Calculated properties

LaTiAs (P4/nmm) | DFT-r2SCAN | magnetic moment: 0.00 μB per atom
IrMnYGe<sub>2</sub> (I-4m2, #119) | DFT-r2SCAN | magnetic moment: 0.00 μB per atom
Pu<sub>2</sub>PaCa<sub>3</sub>N<sub>6</sub> (C2/m, #12) | DFT-r2SCAN | magnetic moment: 0.75 μB per atom
Ir<sub>5</sub>Fe (P2/m, #10) | DFT-r2SCAN | magnetic moment: 0.00 μB per atom